DFT results

## Mo7WN12 (001) surface (space group C2, #5)
r²SCAN results
work function: 7.2 eV

## BaNbS3 (space group P63/mmc), (21-30) surface
r²SCAN results
work function: 4.0 eV

## SnPtSc (10-10) surface (space group P-62m, #189)
r²SCAN results
work function: 4.2 eV

## NiZrSi (201) surface (space group Pnma, #62), spin polarization neglected
r²SCAN results
work function: 3.8 eV